DFT results

CO2 (space group P6_222, hexagonal)
functional: WC
conduction-band effective mass: 1.15 mₑ

InAlO3 (space group R3m, rhombohedral)
functional: rSCAN
conduction-band effective mass: 0.32 mₑ